Calculated properties

[DFT-r2SCAN] a-InGaZnO₄, In atom (with a share of the trapped electrons; neighbours O at 2.11, 2.27, 2.32, 2.40 and 2.44 Å; nearest metal Ga at 2.65 Å; 2.29 Å from the defect) at an O vacancy holding one H (charge -1; as H on metal; the missing O was bonded to 3 In and 1 Ga; nearest metals Ga at 2.0 Å, Ga at 2.2 Å, In at 2.3 Å, In at 2.3 Å and In at 2.9 Å) (remark: a learned potential made the glass; metals trap two of the electrons, and in HSE06 such forms are almost never as stable as charge +1; includes a lasting rearrangement of the glass): Δns in the atomic sphere relative to the same atom without the defect = 0.15